DFT results

According to DFT-r2SCAN, CaAlBO4 (Pnma) has a ρ_calc of 3.32 g/cm³, an E_hull (compound itself excluded from the hull) of 44 meV atom⁻¹ and a cohesive energy of 6.43 eV/atom.

At the r2SCAN+rVV10 level, KPt2In2 (I4/mmm) shows a ρ_calc of 8.34 g/cm³, an E_hull (compound itself excluded from the hull) of 171 meV atom⁻¹, a cohesive energy of 4.01 eV/atom and an electronic density of states at the Fermi level N(E_F) of 0.24 per eV per atom.

At the DFT-r2SCAN level, Na2DyReO6 (P21/c) shows a ρ_calc of 6.50 g/cm³.

At the DFT-r2SCAN level, Cr3Os2Ag2 (I4/mmm) shows a ρ_calc of 11.92 g/cm³, an E_hull (compound itself excluded from the hull) of 216 meV atom⁻¹, a cohesive energy of 4.42 eV/atom and an electronic density of states at the Fermi level N(E_F) of 0.43 per eV per atom.